When Sn3GeSi [R3m, no. 160] ((0001)-plane biaxial strain: -3%) is calculated with PBE, the lattice constant a is 4.288 Å, the lattice constant c is 54.99 Å, the density is 5.199 g/cm³, the mean distance to the nearest neighbour is 2.608 Å, the shortest distance from Sn to its first shell of neighbours is 2.625 Å and the longest distance from Sn to its first shell of neighbours is 2.882 Å.
We ran rev-vdW-DF2 on VPtS4 [P-3m1, no. 164] and found that its volume is 18.1 Å³/atom.
When SnGeO4 [P-421m, no. 113] is calculated with SevenNet-l3i5 (machine-learned potential), the shear modulus (Hill average) is 100.5 GPa, the Young's modulus (Hill average) is 255.2 GPa, the elastic constant C11 is 231.0 GPa, the elastic constant C12 is 133.5 GPa, the elastic constant C13 is 139.6 GPa and the elastic constant C33 is 434.5 GPa.
When cupric oxide (CuO) [P63mc, no. 186] is calculated with PBE, the density of states within about 0.2 eV of the Fermi level is 1.220 states/eV per atom and the mean Fermi velocity is 2.228 10⁵ m/s.